DFT results

formula; space group; case; method; remark; result
Ga5P3As2; R3m; +2.4% biaxial strain in the (0001) plane; GFN1-xTB (tight binding); -; "elastic strain energy 10.83 meV/atom; average in-plane stress (tensile positive) 3.009 GPa"
CdZnSSe; R3m; +1% biaxial strain in the (0001) plane, other dimensions held; PET-OMat-S (machine-learned potential); -; "elastic strain energy 1.806 meV/atom; average in-plane stress (tensile positive) 1.126 GPa"
AlAsGaSb; R3m; (0001)-plane biaxial strain: -1.5%; DFT-PBE; doubtful: it includes the strain energy of another functional's geometry; elastic strain energy 13.49 meV/atom
BaO₆SrZr₂; Fm3̄m; sheared by +2.25% between the [110] and [001] axes; PET-OMAD-S (machine-learned potential); -; "elastic strain energy 1.715 meV/atom; shear stress 1.696 GPa"
ZrS2; -; sheet, +1% biaxial strain in its plane; DFT-PBE; -; "elastic strain energy 1.712 meV/atom; average in-plane stress σ2D (+ tensile, − compressive) 0.867 N/m"
Cu₄Na₂S₃; C2/m; (010)-plane biaxial strain: -2.4%; SevenNet-0 (machine-learned potential); -; "elastic strain energy 4.330 meV/atom; average in-plane stress (tensile positive) -1.746 GPa"
K₂NbO₆Ta; P4/mmm; sheared by +3.6% between the [100] and [001] axes; DFT-PBEsol; -; "elastic strain energy 5.022 meV/atom; shear stress 3.509 GPa"
AlGaO₃; Cm; (001)-plane biaxial strain: +2.25%; PBE+D2; doubtful: it includes the strain energy of another functional's geometry; elastic strain energy 5.701 meV/atom